When Cr3FeNi12 (space group P4/mmm) is calculated with r2SCAN, the nearest neighbours (Fe–Ni) is 2.47 Å, the nearest neighbours (Ni–Ni) is 2.47 Å and the nearest neighbours (Cr–Ni) is 2.48 Å.

We ran r2SCAN on AlGaV6 (space group Pm-3, cubic) and found that its nearest neighbours (V–V) is 2.41 Å, its nearest neighbours (V–Al) is 2.70 Å and its nearest neighbours (V–Ga) is 2.70 Å.

We ran r2SCAN on Cu2Rb3F6 (space group I4/mmm, tetragonal) and found that its nearest neighbours (Cu–F) is 2.03 Å and its nearest neighbours (Rb–F) is 2.81 Å.

When Fe5Zr4Hf (space group P4/mmm, tetragonal) is calculated with r2SCAN, the nearest neighbours (Hf–Fe) is 2.73 Å and the nearest neighbours (Zr–Fe) is 2.75 Å.

We ran r2SCAN on ZnZrMg (space group P4mm, tetragonal) and found that its nearest neighbours (Mg–Zn) is 2.80 Å, its nearest neighbours (Zr–Zn) is 2.87 Å and its nearest neighbours (Mg–Mg) is 3.13 Å.

We ran r2SCAN on LaSrBa2O4 (space group P2/m, monoclinic) and found that its nearest neighbours (La–O) is 2.49 Å, its nearest neighbours (Sr–O) is 2.58 Å and its nearest neighbours (Ba–O) is 2.76 Å.

When TaTiAcO6 (space group C2, monoclinic) is calculated with r2SCAN, the nearest neighbours (Ti–O) is 1.89 Å, the nearest neighbours (Ta–O) is 1.93 Å and the nearest neighbours (Ac–O) is 2.52 Å.

When Ga3InRh4Ca2 (space group P-4m2, tetragonal) is calculated with r2SCAN, the nearest neighbours (Rh–Ga) is 2.45 Å, the nearest neighbours (Rh–In) is 2.58 Å and the nearest neighbours (Ca–Rh) is 3.17 Å.

We ran r2SCAN on Ni2ScGe3 (space group I4/mmm, tetragonal) and found that its nearest neighbours (Ni–Ge) is 2.27 Å and its nearest neighbours (Sc–Ge) is 2.96 Å.

When LiScC2O6 (space group R-3, rhombohedral) is calculated with r2SCAN, the nearest neighbours (C–O) is 1.28 Å, the nearest neighbours (Sc–O) is 2.11 Å and the nearest neighbours (Li–O) is 2.19 Å.

We ran r2SCAN on MnTlSeF2 (space group P4/mmm, tetragonal) and found that its nearest neighbours (Mn–F) is 2.05 Å, its nearest neighbours (Mn–Se) is 2.75 Å and its nearest neighbours (Tl–Se) is 2.90 Å.

We ran r2SCAN+rVV10 on MgNdTlCl6 (space group P-31c, trigonal) and found that its nearest neighbours (Mg–Cl) is 2.51 Å, its nearest neighbours (Nd–Cl) is 2.74 Å and its nearest neighbours (Tl–Cl) is 3.16 Å.

When InCu2Ca2 (space group Cmmm, orthorhombic) is calculated with r2SCAN, the nearest neighbours (Cu–Cu) is 2.46 Å, the nearest neighbours (Cu–In) is 2.87 Å and the nearest neighbours (Ca–Cu) is 2.98 Å.

We ran r2SCAN on Ca2NiSn2 (space group Pmmn) and found that its nearest neighbours (Ni–Sn) is 2.54 Å, its nearest neighbours (Sn–Sn) is 2.93 Å, its nearest neighbours (Ca–Ni) is 3.11 Å and its nearest neighbours (Ca–Sn) is 3.11 Å.

When InRhCa (space group P-62m, hexagonal) is calculated with r2SCAN, the nearest neighbours (Rh–In) is 2.75 Å and the nearest neighbours (Ca–Rh) is 2.98 Å.

When ZnNi2Ti (space group P4/mmm, tetragonal) is calculated with r2SCAN, the nearest neighbours (Ti–Ni) is 2.53 Å and the nearest neighbours (Ni–Zn) is 2.54 Å.